{"formula": "Cl at the Σ3 (112)[11̄0] twin (coherent, symmetric tilt) in bcc Mo", "case": "substituting for Mo, 1.37 solute atoms per nm²", "xc": "PBEsol + Landauer transport", "remark": "the same calculation in r2SCAN missed its lab check on pure metals' clean boundaries", "excess specific resistance relative to the clean boundary [fΩ m²]": 0.136, "RA product [fΩ m²]": 0.778, "electron reflection coefficient R (mean) [%]": 49.1, "conductance per area from the Landauer formula [×10¹⁵ S/m²]": 0.6311}
{"formula": "baddeleyite (zirconium(IV) oxide)", "case": "S replacing O, on the O site with 3 Zr neighbours at a mean 2.09 Å, net spin 1 μB at charge +1 and 0 μB at charge 0", "xc": "r²SCAN", "remark": "it has rearranged away from the named sites; one charge is never the lowest (negative U); the host also self-traps holes; from an extrapolated curve; such barriers missed their lab check, and real ones can be far lower", "classical hole trapping barrier from configuration-coordinate potential energy curves, defect charge 0 before capture [eV]": 0.00}
{"formula": "bare tungsten(110)", "case": "reaction HfCp2Me2 → C12H15Hf* + H* (by C-H scission; HfCp2Me2 = bis(cyclopentadienyl)dimethylhafnium), 1.13 nm² cell, gas at 10 Pa", "xc": "transition-state theory on rev-vdW-DF2//r2SCAN+rVV10", "remark": "this method missed its lab check on sticking probabilities; a higher saddle may lie on the way; a lower path may exist; other bonds change too; with estimated vibrations", "log10 of the reverse rate constant in s⁻¹ at 250 °C": -16.2}
{"formula": "isolated Ge⁰–Cd⁰ atom pair", "case": "lowest electronic state found, head-on collision, by centre-of-mass energy", "xc": "scalar-relativistic CCSD(T)", "remark": "not checked against measurements", "distance of closest approach r0 at E = 3 eV [Å]": 1.874, "distance of closest approach r0 at E = 10 eV [Å]": 1.635, "distance of closest approach r0 at E = 30 eV [Å]": 1.386, "distance of closest approach r0 at E = 100 eV [Å]": 1.119, "distance of closest approach r0 at E = 300 eV [Å]": 0.886}